First-principles data

r2SCAN predicts that Pt2Cu5 (space group C2/m) has a net spin moment of 0.00 μB per atom.
r2SCAN predicts that MgCr2Se4 (space group C2/m) has a cell volume per atom of 20.9 Å3/atom.